formula; system; theory; remark; result
bare (100) face of TiN; reaction acetone → C3H5O* + H* (by C-H scission, with the H going to the surface's N), 10 Pa gas pressure, 1.16 nm² cell; transition-state theory on r²SCAN+rVV10; "this method missed its lab check on sticking probabilities; its electronic state is in doubt; with estimated vibrations"; "lg(A/s⁻¹) for the forward reaction of the adsorbed reactant, T = 250 °C 14.2; common logarithm of the forward reaction rate coefficient (per second, from the adsorbed state) at 250 °C 4.3"
bare ruthenium(0001); "reaction Ru(PhEt)(Et-chd) → Ru(PhEt)* + Et-chd* (Ru(PhEt)(Et-chd) = (1-ethyl-1,4-cyclohexadiene)(ethylbenzene)ruthenium) at a full inhibitor layer of bis(dimethylamino)dimethylsilane (bound by SiMe2(NMe2)2 → SiC6H17N2* + ½ H2; 1.9 per nm²), 10 Pa gas pressure, 1.57 nm² cell"; transition-state theory on r²SCAN+rVV10; "not checked against measurements; a higher saddle may lie on the way; from a constrained structure, not a true saddle; the inhibitors move aside, over an unknown barrier; with estimated vibrations"; "lg(A/s⁻¹) for the forward reaction of the adsorbed reactant, T = 250 °C 15.0; common logarithm of the forward reaction rate coefficient (per second, from the adsorbed state) at 250 °C -16.9"
methylated amorphous SiO2 (a model of SiOCH), with 2.8 Si-CH3 and 1.4 OH per nm²; "reaction hexyne → C6H10(CH3)* (in which the surface's Si-C bond parts, with what it took from the surface in brackets; hexyne = 3-hexyne), 1.45 nm² cell, gas at 10 Pa"; transition-state theory on r²SCAN+rVV10; "this method missed its lab check on sticking probabilities; one patch of a glass that a learned potential made; the slab may have a lower form; with estimated vibrations"; "lg(A/s⁻¹) for the forward reaction of the adsorbed reactant, T = 250 °C 11.5; common logarithm of the forward reaction rate coefficient (per second, from the adsorbed state) at 250 °C -22.1"
NH2/NH-terminated amorphous Si3N4 (4.3 NH2/nm², 4.3 NH/nm²); "reaction RuO4 → RuO4* (in which the surface's Si-N bond parts) at a full inhibitor layer of benzotriazole (bound by benzotriazole + NH2* → C6H4N3* + NH3; 3.4 per nm²), less one molecule per cell,, 10 Pa gas pressure, 1.16 nm² cell"; transition-state theory on r²SCAN+rVV10; "not checked against measurements; from a constrained structure, not a true saddle; its edge-sharing tetrahedra may be unusually reactive; one patch of a glass that a learned potential made; the slab has a lower form; with estimated vibrations"; "lg(A/s⁻¹) for the forward reaction of the adsorbed reactant, T = 250 °C 12.3; common logarithm of the forward reaction rate coefficient (per second, from the adsorbed state) at 250 °C -31.6"
bare molybdenum(110); "reaction [C6H17N2Si]* + Mo(MeCp)(CO)2(NO) → [C6H17N2Si]Mo(MeCp)(CO)(NO)* + CO (Mo(MeCp)(CO)2(NO) = dicarbonyl(methylcyclopentadienyl)(nitrosyl)molybdenum) at a full inhibitor layer of bis(dimethylamino)dimethylsilane (bound by SiMe2(NMe2)2 → SiC6H17N2* + ½ H2; 2.0 per nm²), 10 Pa gas pressure, 1.54 nm² cell"; transition-state theory on r²SCAN+rVV10; "not checked against measurements; an unconfirmed saddle; with estimated vibrations"; "lg(A/s⁻¹) for the forward reaction of the adsorbed reactant, T = 250 °C 9.3; common logarithm of the forward reaction rate coefficient (per second, from the adsorbed state) at 250 °C -12.4"
amorphous Al2O3 film surface with an areal OH density of 7.2/nm²; "reaction MoOF4 → MoOF3* + F* at a full inhibitor layer of acetic acid (bound by AcOH + OH* → C2H3O2* + H2O; 5.4 per nm²), less one molecule per cell,, 10 Pa gas pressure, 1.11 nm² cell"; transition-state theory on r²SCAN+rVV10; "not checked against measurements; one patch of a glass that a learned potential made; the reference layer relaxed to a lower form; the slab has a lower form; with estimated vibrations"; "lg(A/s⁻¹) for the forward reaction of the adsorbed reactant, T = 400 °C 13.2; common logarithm of the forward reaction rate coefficient (per second, from the adsorbed state) at 400 °C 3.4"
bare copper(111); "reaction [C5H7O2]* + Ta(NMe2)5 → NMe2* + [C5H7O2]Ta(NMe2)4* (Ta(NMe2)5 = pentakis(dimethylamido)tantalum) at a full inhibitor layer of acetylacetone (enol) (bound by Hacac → C5H7O2* + ½ H2; 2.7 per nm²), 10 Pa gas pressure, 1.48 nm² cell"; transition-state theory on r²SCAN+rVV10; "not checked against measurements; from a constrained structure, not a true saddle; with estimated vibrations"; "lg(A/s⁻¹) for the forward reaction of the adsorbed reactant, T = 250 °C 14.1; common logarithm of the forward reaction rate coefficient (per second, from the adsorbed state) at 250 °C 0.1"
amorphous HfO2 film surface with an areal OH density of 6.7/nm²; reaction RuCpEt(CO)2 → Ru(C5H5)(CO)2* + Et* (RuCpEt(CO)2 = dicarbonyl(cyclopentadienyl)(ethyl)ruthenium), 10 Pa gas pressure, 1.19 nm² cell; transition-state theory on r²SCAN+rVV10; "this method missed its lab check on sticking probabilities; a lower path may exist; a structure isn't fully relaxed; one patch of a glass that a learned potential made; the saddle may be that of another motion; with estimated vibrations"; "lg(A/s⁻¹) for the forward reaction of the adsorbed reactant, T = 250 °C 12.4; common logarithm of the forward reaction rate coefficient (per second, from the adsorbed state) at 250 °C -11.2"
Cu2O(100) slab with 5.6 bridge-bonded OH per nm² (native Cu oxide model); reaction AlMe2(OiPr) → AlMe(OiPr)* + Me* (AlMe2(OiPr) = isopropoxodimethylaluminium), 10 Pa gas pressure, 1.43 nm² cell; transition-state theory on r²SCAN+rVV10; "this method missed its lab check on sticking probabilities; includes a rearrangement of the surface; with estimated vibrations"; "lg(A/s⁻¹) for the forward reaction of the adsorbed reactant, T = 250 °C 13.5; common logarithm of the forward reaction rate coefficient (per second, from the adsorbed state) at 250 °C 3.5"
bare tungsten(110); "reaction Hf(NEtMe)4 → Hf(NEtMe)3* + NEtMe* (Hf(NEtMe)4 = tetrakis(ethylmethylamido)hafnium) at a full inhibitor layer of 3-hexyne (bound by hexyne → C6H9* + ½ H2; 3.4 per nm²), less one molecule per cell,, 10 Pa gas pressure, 1.48 nm² cell"; transition-state theory on r²SCAN+rVV10; "not checked against measurements; from a constrained structure, not a true saddle; with estimated vibrations"; "lg(A/s⁻¹) for the forward reaction of the adsorbed reactant, T = 250 °C 9.6; common logarithm of the forward reaction rate coefficient (per second, from the adsorbed state) at 250 °C -34.7"
hydroxylated m-ZrO2(-111) with 4.5 bridging OH/nm²; "reaction O-[C3H9Si]* + Ru(EtCp)2 → O-Ru(EtCp)* + [C3H9Si]EtCp (Ru(EtCp)2 = bis(ethylcyclopentadienyl)ruthenium) at a full inhibitor layer of (dimethylamino)trimethylsilane (bound by SiMe3(NMe2) + H* → SiC3H9* + C2H7N; 3.0 per nm²), less one molecule per cell,, 10 Pa gas pressure, 1.33 nm² cell"; transition-state theory on r²SCAN+rVV10; "not checked against measurements; from a constrained structure, not a true saddle; with estimated vibrations"; "lg(A/s⁻¹) for the forward reaction of the adsorbed reactant, T = 250 °C 12.5; common logarithm of the forward reaction rate coefficient (per second, from the adsorbed state) at 250 °C -37.6"